First-principles data

BEEF-vdW predicts that orthorhombic Mg2NiSO3 in Amm2 (remark: doubtful: the cell and its end members may not have kept one structure) has a mixing energy relative to Mg2NiO4 and Mg2NiS4 in the Cmmm structure of -13.14 meV per atom.